{"formula": "ordered Sr0.25Ba0.75S", "sg": "R-3m, rhombohedral", "xc": "r²SCAN", "static k value": 12.5}
{"formula": "SrGaP", "sg": "P4/nmm", "xc": "MS-B86bl", "V/N [A^3/atom]": 28.1}
{"formula": "HfZrTa2Se8", "sg": "C2/m, monoclinic", "xc": "HSE06+D3(BJ)", "D(E) averaged from about 0.4 eV below to about 0.4 eV above EF [states/eV per atom]": 0.273}
{"formula": "NaAgH3", "sg": "I4/mmm", "xc": "PET-OMat-S (machine-learned potential)", "second-order elastic constant C44 [GPa]": 26.17, "Hill-averaged Poisson ratio": 0.286, "vL (polycrystal) [km/s]": 4.806, "vt (polycrystal) [km/s]": 2.630, "ΘD (elastic) [K]": 396.6}
{"formula": "KPF6", "sg": "Fm-3m", "xc": "DFT-LDA", "computed min. direct gap [eV]": 7.367}
{"formula": "Ba2CaScSb2", "sg": "P-4m2", "xc": "PET-MAD-S 1.6 (machine-learned potential)", "lowest zone-centre optic mode frequency (negative when imaginary) [cm^-1]": 59.68}
{"formula": "KRbLaBiSe4", "sg": "P2/m, monoclinic", "xc": "HSE", "computed band gap [eV]": 2.42}
{"formula": "VPd2Zn", "sg": "P4/mmm, tetragonal", "case": "in the VNi2Zn lattice", "xc": "WC", "computed band gap [eV]": 0.00}
{"formula": "SrPtTeO6", "sg": "P312, trigonal", "case": "(0001) biaxial strain, ε = -1.5%", "xc": "r²SCAN", "static k value": 8.5}
{"formula": "LaAgF4", "sg": "P4/mmm, tetragonal", "xc": "r²SCAN", "computed min. direct gap [eV]": 3.192}
{"formula": "ordered In0.5Ga0.5Sb", "sg": "P3m1, trigonal", "xc": "GGA-PBEsol", "bulk modulus [GPa]": 46}
{"formula": "Hf6VMoSi4", "sg": "C2/m, monoclinic", "xc": "r²SCAN", "formation enthalpy [eV atom⁻¹]": -0.46}